1. exchange reaction NbBr5(g) + SiH2Cl2(g) → NbBr4Cl(g) + SiH2BrCl(g): PW6B95-D3(BJ)//ωB97X-D3(BJ) (remark: not checked against measurements) reaction enthalpy at 298 K 6.8 kJ/mol
2. the gas-phase reaction Al(N(CH3)2)2(iPr-amd) → Al(CH3CH(CH3)NC(CH3)NCHCH3)(N(CH3)2)2 + CH3, iPr-amd: N,N'-diisopropylacetamidinate: PBE0-D3(BJ) (remark: not checked against measurements) reaction enthalpy at 298 K 307.8 kJ/mol, reaction entropy at 298 K and 1 bar 180 J/(mol K)
3. gas-phase reaction InH2(NHMe) → InH + MeNH2: PBE0-D3(BJ) (remark: not checked against measurements) reaction enthalpy at 298 K 22.9 kJ/mol, reaction entropy at 298 K and 1 bar 130 J/(mol K)
4. oxidative-addition channel of the gas-phase Ir(acac)(CO) + CH4 reaction leading to IrH(acac)(CH3)(CO), acac: acetylacetonate: PBE0-D3(BJ)//ωB97X-D3(BJ) (remark: the same calculation in ωB97M-V missed its lab check on transition metals' reaction enthalpies) reaction enthalpy at 298 K -120.4 kJ/mol
5. gas-phase reaction Al(CH3)ClI → AlCl + CH3I: PBE0-D3(BJ) (remark: not checked against measurements) reaction enthalpy at 298 K 264.3 kJ/mol, reaction entropy at 298 K and 1 bar 114 J/(mol K)
6. the gas-phase reaction Al(CH3)BrCl → AlCl + CH3Br: optB88-vdW//PBE0-D3(BJ) (remark: not checked against measurements) reaction enthalpy at 298 K 260.7 kJ/mol
7. gas-phase abstraction MoH2Cp2 + O → MoHCp2 + OH: PBE0-D3(BJ)//ωB97X-D3(BJ) (remark: the same calculation in ωB97M-V missed its lab check on transition metals' reaction enthalpies) reaction enthalpy at 298 K -151.4 kJ/mol
8. gas-phase reaction CH2CHCHCHCCH → CH2CHCCCCH + H2: PBE0-D3(BJ) (remark: not checked against measurements) reaction enthalpy at 298 K 187.4 kJ/mol, reaction entropy at 298 K and 1 bar 126 J/(mol K)